Calculated properties

At the HSE06 (partly with r2SCAN force constants) + T-matrix level, tellurium on a lattice site in cubic diamond (carbon) (defect charge of +2) (remark: not checked against measurements; from a small supercell, whose images affect the defect strongly) shows a lowest resonant phonon-scattering frequency, sharp or broad, from the scattering phase shifts of 6.7 THz.
At the HSE06 (partly with r2SCAN force constants) + T-matrix level, silicon-site lanthanum in beta-trisilicon tetranitride [P6<sub>3</sub>/m, hexagonal] (charge state -1, La relaxed off-center, resembling an interstitial–vacancy pair) (remark: not checked against measurements; the defect's scattering is probably a little low; a charged defect's resonance can depend on the cell's size; this method makes the pure crystal's conductivity far too high) shows a lowest resonant phonon-scattering frequency, sharp or broad, from the scattering phase shifts of 2.4 THz.
According to r2SCAN + T-matrix, aluminum-site scandium in α-aluminum(III) oxide [R-3c, rhombohedral] (q = -1, 1 unpaired spin) (remark: not checked against measurements; the defect's scattering is probably a little low; a charged defect's resonance can depend on the cell's size; leaves out scattering by the defect's spin or reorientation) has a lowest resonant phonon-scattering frequency, sharp or broad, from the scattering phase shifts of 5.8 THz.